Simulation summary

Co8 Mg3 Mn1 [R3m]
functional: r2SCAN meta-GGA
elastic constant C11: 222 GPa
elastic constant C12: 87.7 GPa
elastic constant C13: 90.2 GPa
elastic constant C33: 232 GPa
elastic constant C44: 56.2 GPa
elastic constant C14: -14.4 GPa